{"compound": "a free-standing (100) film of 6 cation layers cut from polar orthorhombic (Pca21) Hf0.5Zr0.5O2", "system": "polar axis c, Hf and Zr in alternate planes, 1×2 cell, bare, doped with 1 Sr for Hf and 1 O vacancy per 51 Å² cell, dopants in the outermost cation layer at the face with the lower vacuum level before doping", "method": "one-shot HSE06 on r2SCAN+rVV10 orbitals and geometries", "remark": "the same calculation in r2SCAN+rVV10 missed its lab check", "segregation energy from the film's middle (negative if favorable) [eV per Sr]": -1.847}
{"compound": "m-ZrO2 (-111) slab in vacuum (P21/c, 6 cation layers)", "system": "1 Zr of the second cation layer replaced by Sr, with 1 O vacancy, per 44 Å² cell, no adsorbates", "method": "r2SCAN+rVV10", "remark": "this method missed its lab check", "segregation energy from the film's middle (negative if favorable) [eV per Sr]": -0.333}